Within rev-vdW-DF2, SiCl4 on the Si-terminated TiSi2(111) slab (Strukturbericht C54, initial Cl adatom density 10.3 per nm²) (in-plane cell area 1.36 nm²) (remark: the surface itself rearranges; the layer rearranges into a lower form than its reference; an adsorbed state may be short-lived; the layer has a lower arrangement that the search missed; may include a further rebuilding of the surface) is found to have a longest Cl-Si bond length within the adsorbate of 2.04 Å.